DFT results

C13H5F5O2 in P2_1 by r2SCAN+rVV10 shifted to the HSE06 gap → ideal solar cell efficiency for a 0.5 μm thick absorber with direct absorption only 4.7 %
Mn2FeGe in P4/mmm by r2SCAN with spin–orbit coupling → MCA constant 0.15 MJ/m³, E_MAE 0.016 meV per magnetic atom
In2AuPt2 in P4/mbm by r²SCAN → electric field gradient Vzz at Pt 8.74 ×10²¹ V/m², asymmetry parameter of the electric field gradient at Pt 0.66, electric field gradient Vzz at Au 22.8 ×10²¹ V/m², asymmetry parameter of the electric field gradient at Au 0.00, modulus of the gold nuclear quadrupole coupling e²Qq/h 301 MHz, max. NQR freq. (Au) 150 MHz
Ga2Cu2Sr in P4/nmm by r²SCAN → shear modulus 23.6 GPa, Young's modulus (Y) 63.5 GPa, Poisson's ratio (μ) 0.35, elastic anisotropy index Aᵁ 1.0
CuAs3O8 in C2/m, free holes by HSE06 with spin–orbit coupling (remark: The holes are so heavy that they may hop rather than move in bands, which the calculation assumes) → largest ratio of power factor to scattering time at 300 K 14 ×10¹⁰ W/(m K² s), largest ratio of power factor to scattering time at 600 K 14 ×10¹⁰ W/(m K² s), largest ratio of power factor to scattering time at 900 K 12 ×10¹⁰ W/(m K² s)
IrNi3La2Ge4 in P-4m2 by r²SCAN → electric field gradient Vzz at Ir -7.28 ×10²¹ V/m², asymmetry parameter of the electric field gradient at Ir 0.00
InZnGeAs3 in Cm by r2SCAN+rVV10 → Zn root mean square displacement (1D RMSD) at 0 K 0.048 Å, In root mean square displacement (1D RMSD) at 0 K 0.041 Å, Ge root mean square displacement (1D RMSD) at 0 K 0.042 Å, As root mean square displacement (1D RMSD) at 0 K 0.042 Å
NaW2O9As in P2_12_12_1, arsenic-site molybdenum, in the growth limit that most favours this defect by r2SCAN with HSE06 band edges (remark: further charges may be stable) → E_form (EF at midgap) -0.43 eV
BaZrN2 in P4/nmm by r2SCAN with spin–orbit coupling → intrinsic charge-carrier density (ni, 600 K) 8.7e+13 cm⁻³
SrPtSb in I41md by r2SCAN+rVV10 → electric field gradient Vzz at Pt 30.8 ×10²¹ V/m², asymmetry parameter of the electric field gradient at Pt 0.06
NpScRb2S4 in P2/m by r2SCAN+rVV10 → Bader partial charge averaged over Rb sites 0.79 e, Bader partial charge averaged over Sc sites 1.89 e, Bader partial charge averaged over Np sites 1.88 e, Bader partial charge averaged over S sites -1.34 e
IrFeSrAs2 in I-4m2 by r²SCAN → average iron spin moment with its induced spin polarisation included 2.9 μB
AuMnSe2 in Ibam by r2SCAN+rVV10 → electric field gradient Vzz at Mn 3.49 ×10²¹ V/m², electric field gradient Vzz at Au -40.0 ×10²¹ V/m², asymmetry parameter of the electric field gradient at Au 0.37
ZnMg2O3 in Cmc2_1, interstitial oxygen by r2SCAN with HSE06 band edges (remark: further charges may be stable) → transition level ε(+/0) measured from the VBM 0.74 eV, transition level ε(0/2−) measured from the VBM 3.40 eV, transition level ε(0/2−) measured down from the CBM 0.90 eV
Fe3Lu–SiO2 interface by r²SCAN (remark: a learned potential made the glass; the effective work function missed its lab check) → work of separation W_sep without relaxation 2.528 J m-2
C2H3K2O5P in P2_1/c, 300 K by r2SCAN+rVV10 → b-axis lattice thermal conductivity of a single 100 nm grain 0.76 W/mK, c-axis lattice thermal conductivity of a single 100 nm grain 0.81 W/mK
Y2CaGe4O12 in Cmme by r²SCAN → hole Fröhlich coupling constant 7.66
D024 Pt3Ti by r2SCAN with spin–orbit coupling (remark: The undoped crystal's own electrons and holes change the coefficient by 10 μV/K or more up to 10²¹ per cm³ at 300 K, up to 10²¹ at 600 K and up to 10²¹ at 900 K, and the second set's often at heavier doping and lower temperature too. Those values, of which some even have their sign reversed, hang on the overlap, and on giving electrons and holes the same relaxation time) → thermopower of the undoped material at 300 K assuming DOS-proportional scattering 1 μV K⁻¹
Pa-3 SrN2O6(100) on P-43m Cu3TaSe4(100) by r2SCAN+rVV10 → ideal work of separation 0.15 J m-2, potential step due to the interface dipole -1.24 eV
GaIrRhSc in Pmmm by r²SCAN → electric field gradient Vzz at Ir 16.2 ×10²¹ V/m², asymmetry parameter of the electric field gradient at Ir 0.79, modulus of the iridium nuclear quadrupole coupling e²Qq/h 319 MHz, max. NQR freq. (Ir) 175 MHz
Al2Ca2O5 in Fmmm, calcium-site gadolinium, in the growth limit that most favours this defect by r2SCAN with HSE06 band edges → defect formation energy of the +1 charge state for EF at the valence band edge -3.39 eV
B-type Y2O3 by r²SCAN → electron polaron effective mass 2.8 m₀
ZnTe in P63mc, electrons by HSE06 with spin–orbit coupling → largest ratio of power factor to scattering time at 600 K 38 ×10¹⁰ W/(m K² s), largest ratio of power factor to scattering time at 900 K 71 ×10¹⁰ W/(m K² s)
In7Ir3 in Im-3m by r²SCAN → electric field gradient Vzz at Ir -13.8 ×10²¹ V/m², asymmetry parameter of the electric field gradient at Ir 0.00, modulus of the iridium nuclear quadrupole coupling e²Qq/h 273 MHz, max. NQR freq. (Ir) 136 MHz
TiN(100)–BiOBr monolayer interface by r2SCAN+rVV10 with HSE06 band edges (remark: this method failed a lab check: a barrier's change between two contacts, against spectra) → electron Schottky barrier -0.833 eV
(VxCr1−x)2O3 (x = 0.25) in R-3c, configurationally random alloy by r2SCAN+U → net spin magnetization 0.00 μB per atom
IrCo2Hf3 in P4/mmm by r2SCAN with spin–orbit coupling → MCA constant 0.48 MJ/m³, E_MAE 0.15 meV per magnetic atom, anisotropy field 4.0 T, magnetic hardness parameter 2.60, upper limit of the energy product 18 kJ/m³
ordered TiIrCuGa0.5Al0.5 in P-4m2, Mössbauer signal from 193Ir nuclei by r²SCAN → Ir quadrupole splitting -0.04 mm/s, electric field gradient Vzz at Ir -0.26 ×10²¹ V/m², asymmetry parameter of the electric field gradient at Ir 0.12
Cr2GdNaO8 in I-4m2 by r2SCAN with spin–orbit coupling → MCA constant 0.046 MJ/m³, E_MAE 0.046 meV per magnetic atom
Bi4Au3Gd3 in I-43d by r2SCAN+rVV10 → electric field gradient Vzz at Au 0.124 ×10²¹ V/m², asymmetry parameter of the electric field gradient at Au 0.36
AgPt2Mg8 in C2/m by r²SCAN → electric field gradient Vzz at Pt -7.05 ×10²¹ V/m², asymmetry parameter of the electric field gradient at Pt 0.29
PtCoFe4Si2 in P-4m2 by r²SCAN → electric field gradient Vzz at Si 0.15 ×10²¹ V/m², asymmetry parameter of the electric field gradient at Si 0.35